Simulation summary

1. vanadium tantalum niobium oxide V$_{2}$TaNbO$_{8}$ (#115), SL with (m, n) = (1, 1): DFT-PBE net spin moment 0.3 μB/atom